DFT results

Q: What does transition-state theory on r2SCAN+rVV10 (no better than guessing on published processes) give for the initial uptake of HfCl4 after the inhibitor thiophene (100 Pa; a full layer wherever it stays) on bare W(110) versus amorphous Si3N4 with 4.3 NH2 and 4.3 NH per nm² (precursor at 10 Pa) (remark: this method missed its lab check on sticking probabilities; first steps on ideal surfaces, not a film's selectivity; one patch of a glass that a learned potential made; the limits are for a further step that takes 1 s or no time; the slab has a lower form; this approach missed its lab check on selectivity; uptake on Si3N4 may be too high; uptake on W(110) is rough)?
A: The lower limit of log10 of the uptake rate on W(110) over that on Si3N4 (150 °C) is -11.1, the lower limit of log10 of the uptake rate on W(110) over that on Si3N4 (250 °C) is -12.4, the lower limit of log10 of the uptake rate on W(110) over that on Si3N4 (350 °C) is -13.3, the upper limit of log10 of the uptake rate on W(110) over that on Si3N4 (150 °C) is 0.0, the upper limit of log10 of the uptake rate on W(110) over that on Si3N4 (250 °C) is -0.1 and the upper limit of log10 of the uptake rate on W(110) over that on Si3N4 (350 °C) is -0.4.